When Cd3ZnO4 in Pmm2 is calculated with DFT (PBEsol), the D_calc is 6.736 g/cm3, the ⟨dNN⟩ is 2.126 Å, the unit-cell parameter a is 3.716 Å, the cell parameter along the b axis is 4.699 Å, the unit-cell edge length c is 6.587 Å and the mean Cd-site bond distance (CN = 5) is 2.266 Å. We ran DFT (PBEsol) on Ba2SnTiO6 in P4/mmm (+1% biaxial strain in the (110) plane, other dimensions held) and found that its strain energy per atom is 2.867 meV/atom and its average of the two in-plane principal stresses (tension taken as positive) is 3.795 GPa. We ran DFT (PBEsol) on LuYIn4Ga2 in Pmm2 (+1% (001) biaxial strain) and found that its maximum first-shell Y–neighbour separation r_max is 3.189 Å and its out-of-plane strain ε⊥ for the (001) orientation is -0.761 %. We ran DFT (PBEsol) on BiGaS3 in P21/m and found that its D_calc is 4.850 g/cm3, its ⟨dNN⟩ is 2.404 Å, its unit-cell parameter a is 5.519 Å, its cell parameter along the b axis is 3.871 Å, its unit-cell edge length c is 12.14 Å and its angle β between the conventional lattice vectors a and c is 98.12 degrees. When TiNbRuAl in F-43m (7.5 GPa) is calculated with DFT (PBE), the calculated electronic band gap is 0.0 eV. When ordered AgCl0.6I0.4 in Immm (+2% (001) biaxial strain) is calculated with DFT (PBEsol) (remark: doubtful), the mh* (harmonic average over directions) is 0.578 m₀. We ran PET-OMAD-S (machine-learned potential) on Ti3VC2N2 in R3m (remark: without LO-TO splitting) and found that its ω_max(Γ) is 700 cm-1. We ran SevenNet-0 (machine-learned potential) on willemite-II trisilicon tetranitride and found that its lowest ω_opt(Γ) (< 0 if imaginary) is 258.3 cm-1. When CuPb3Se2Te2 in Pm is calculated with DFT (PBEsol), the mean atomic volume is 29 A^3/atom. Experiment gives InAs (cubic, F-43m) at ambient pressure a band gap of 0.36 eV (300 K). We ran DFT (PBEsol) on InAs in F-43m (at 3 GPa) and found that its calculated electronic band gap is 0.0 eV. When GaYN2 in Pmc21 is calculated with HSEsol, the calculated direct gap Eg,dir is 2.314 eV. We ran r2SCAN meta-GGA on SrHfBi2Sb4 in P4/mmm (+2% biaxial strain in the (001) plane) (remark: doubtful) and found that its density of states at the Fermi level is 0.528 states/eV per atom. When HgZn5Te6 in Cm (-1% (100) biaxial strain) is calculated with Stillinger-Weber (force field), the strain energy per atom is 1.554 meV/atom and the average of the two in-plane principal stresses (tension taken as positive) is -0.863 GPa. We ran DFT-LDA on La2CuP2Se in P-6m2 and found that its density of states N(E) averaged over approximately EF ± 0.2 eV is 0.826 states/eV per atom. We ran DFT (PBEsol) on MgCo3Ni3Sn6 in Cmm2 (-1.6% (001) biaxial strain) and found that its unit-cell parameter a is 5.212 Å, its cell parameter along the b axis is 9.013 Å, its unit-cell edge length c is 8.524 Å, its D_calc is 9.036 g/cm3, its ⟨dNN⟩ is 2.627 Å and its shortest bond length from Ni to its first coordination sphere is 2.589 Å. Experiment gives Sr2IrO4 (I4/mmm) a = 3.89, c = 12.92 Å (K2MgF4 type). We ran DFT (PBE) on Sr2IrO4 in I4/mmm and found that its unit-cell parameter a is 3.955 Å, its unit-cell edge length c is 12.76 Å, its D_calc is 7.181 g/cm3 and its ⟨dNN⟩ is 2.137 Å.